When the reaction Hf(NMe2)4 → Hf(NMe2)3* + NMe2* (Hf(NMe2)4 = tetrakis(dimethylamido)hafnium) at a full inhibitor layer of 1-hexene (bound by BuCHCH2 → C6H11* + ½ H2; 3.4 per nm²), less one molecule per cell, on bare tungsten(110) (1.48 nm² cell) is calculated with r2SCAN+rVV10, the r‡(Hf–N) for the reacting atoms is 3.19 Å and the r‡(N–W) for the reacting atoms is 2.12 Å.